Calculated properties

compound	space group	functional	density of states within about 0.2 eV of the Fermi level [states/eV per atom]
CaHgAs	P63/mmc	DFT-LDA	0.401